DFT results

Task: estimate the HSE06 result for Ti3AlN (Pm-3m) (after r2SCAN structural relaxation) (remark: the lattice has imaginary phonons at 295 K in one or more functionals).
Answer: ballistic conductance per area (across the (001) plane) 0.356 ×10¹⁵ S/m², ballistic conductance per area (across the (110) plane) 0.346 ×10¹⁵ S/m² and ballistic conductance per area (across the (111) plane) 0.352 ×10¹⁵ S/m²

Q: What does ωB97M-V//ωB97X-D3(BJ) give for the gas-phase ion-pair formation e⁻ + Zr(SiH3)(OMe)3 → Zr(SiH3)(OMe)2⁺ + OCH3⁻ + e⁻ (remark: not checked against measurements)?
A: The thermochemical threshold energy at 0 K is 9.77 eV.